DFT results

We ran r2SCAN+SOC on VRuFe2 in P4/mmm (remark: doubtful) and found that its electronic DOS in a window of about ±0.2 eV centered on the Fermi energy is 0.956 states/eV per atom, its max. atomic spin moment m$_s$ is 2.425 μ_B and its maximum absolute local orbital moment is 0.054 μ_B.
When Zr6In2N in P4/mmm is calculated with vdW-DF3-opt1, the electronic DOS in a window of about ±0.2 eV centered on the Fermi energy is 1.032 states/eV per atom.
We ran DFT (r2SCAN) on SrPt$_2$SnGe in P4/nmm and found that its electronic DOS in a window of about ±0.2 eV centered on the Fermi energy is 0.430 states/eV per atom.
When B2 titanium aluminide is calculated with DFT (r2SCAN), the electronic DOS in a window of about ±0.2 eV centered on the Fermi energy is 0.949 states/eV per atom and the mean Fermi velocity ⟨v$_F$⟩ is 3.177 10⁵ m/s.
When Pd8TeS in P-4 (+4.5% shear strain between [110] and [001]) is calculated with r2SCAN+SOC, the electronic DOS in a window of about ±0.2 eV centered on the Fermi energy is 0.461 states/eV per atom.
When Hf3Sc3CoSb2 in P-62m is calculated with hybrid DFT (HSE06), the electronic DOS in a window of about ±0.2 eV centered on the Fermi energy is 0.913 states/eV per atom.
We ran DFT (PBEsol) on Rh$_3$Pb$_2$S$_2$ in R$\bar{3}$m and found that its electronic DOS in a window of about ±0.2 eV centered on the Fermi energy is 0.533 states/eV per atom.
When HgGeBi$_2$ in I$\bar{4}$2d is calculated with mBEEF, the electronic DOS in a window of about ±0.2 eV centered on the Fermi energy is 0.176 states/eV per atom.
We ran TPSS on Ag$_7$In in Fmmm and found that its electronic DOS in a window of about ±0.2 eV centered on the Fermi energy is 0.285 states/eV per atom.
We ran DFT (r2SCAN) on Ti$_5$Ag$_3$Ga$_2$ in P3m1 and found that its electronic DOS in a window of about ±0.2 eV centered on the Fermi energy is 0.581 states/eV per atom, its spin polarization ratio near the Fermi energy is -5.15 % and its max. atomic spin moment m$_s$ is 0.595 μ_B.
When Mn$_4$Pt$_2$CuAu in C222 is calculated with DFT (r2SCAN), the electronic DOS in a window of about ±0.2 eV centered on the Fermi energy is 0.358 states/eV per atom and the max. atomic spin moment m$_s$ is 4.098 μ_B.
When Rh2Al3 in P-3m1 is calculated with LAK, the electronic DOS in a window of about ±0.2 eV centered on the Fermi energy is 0.560 states/eV per atom and the energy relative to the I4/mmm phase is 72.24 meV/atom.
We ran BEEF-vdW on CuInSn$_6$ in R$\bar{3}$ (under uniaxial strain of -2.4% in the [1$\bar{1}$00] direction) (remark: doubtful) and found that its electronic DOS in a window of about ±0.2 eV centered on the Fermi energy is 0.414 states/eV per atom.
We ran TASK on HfTiNbSn in P4mm (+1.6% biaxial strain in (001), no Poisson relaxation) and found that its electronic DOS in a window of about ±0.2 eV centered on the Fermi energy is 0.561 states/eV per atom and its mean Fermi velocity ⟨v$_F$⟩ is 4.290 10⁵ m/s.
We ran optB86b-vdW on Ba$_2$IrO$_6$ in Fm$\bar{3}$m (+1.5% (110) biaxial strain) and found that its electronic DOS in a window of about ±0.2 eV centered on the Fermi energy is 0.640 states/eV per atom.
We ran r2SCAN+D3(BJ) on InBi (indium bismuthide) in P$\bar{6}$m2 (under uniaxial strain of +2% in the [0001] direction) (remark: doubtful: the k-mesh, or the interpolation on it, may be too coarse) and found that its electronic DOS in a window of about ±0.2 eV centered on the Fermi energy is 0.498 states/eV per atom, its energy difference ΔE with respect to the unstrained lattice is 0.773 meV/atom and its σ (uniaxial, tension positive) is 1.426 GPa.
We ran DFT (r2SCAN) on MgGe$_2$ in R$\bar{3}$m and found that its electronic DOS in a window of about ±0.2 eV centered on the Fermi energy is 0.235 states/eV per atom, its mean Fermi velocity ⟨v$_F$⟩ is 7.544 10⁵ m/s, its G$_H$ is 32.36 GPa, its Hill-averaged Young's modulus is 82.32 GPa, its stiffness matrix element C11 is 116.7 GPa and its stiffness matrix element C12 is 31.16 GPa.
We ran hybrid DFT (HSE06) on LuAsSb in P4/nmm (remark: doubtful) and found that its electronic DOS in a window of about ±0.2 eV centered on the Fermi energy is 0.564 states/eV per atom.
We ran DFT (PBEsol) on PtAuAg$_2$ in R$\bar{3}$m (+2.4% axial strain along [0001] at fixed cross-section) and found that its electronic DOS in a window of about ±0.2 eV centered on the Fermi energy is 0.344 states/eV per atom, its mean Fermi velocity ⟨v$_F$⟩ is 9.519 10⁵ m/s and its σ (uniaxial, tension positive) is 5.292 GPa.
We ran TM on Mo$_2$SnSe$_6$ in Cm and found that its electronic DOS in a window of about ±0.2 eV centered on the Fermi energy is 0.304 states/eV per atom.
When Mn$_7$Pb in Fm$\bar{3}$m (at the lattice parameters of Mn$_7$Ge) is calculated with DFT (r2SCAN) (remark: doubtful), the electronic DOS in a window of about ±0.2 eV centered on the Fermi energy is 0.922 states/eV per atom.
We ran hybrid DFT (HSE06) on PdTe5 in C2/m (-1% biaxial strain in the (001) plane) and found that its electronic DOS in a window of about ±0.2 eV centered on the Fermi energy is 0.096 states/eV per atom.
When Nb$_2$Ru in I4/mmm is calculated with hybrid DFT (HSE06), the electronic DOS in a window of about ±0.2 eV centered on the Fermi energy is 0.508 states/eV per atom and the mean Fermi velocity ⟨v$_F$⟩ is 5.722 10⁵ m/s.
We ran rev-vdW-DF2 on PbP in P$\bar{3}$m1 and found that its electronic DOS in a window of about ±0.2 eV centered on the Fermi energy is 0.603 states/eV per atom and its mean Fermi velocity ⟨v$_F$⟩ is 7.275 10⁵ m/s.